At the PW91 level, a 2D slab of ordered In0.5Al0.375Ga0.125Se0.5Te0.5 (remark: doubtful: it includes the strain energy of another functional's geometry) shows an enthalpy of mixing from the two-dimensional end members InGaSeTe and InAlSeTe of the same structure type of -3.570 meV atom⁻¹. At the HSEsol level, a 2D slab of chromium silicon telluride shows an E_vac − E_VBM of 5.5 eV.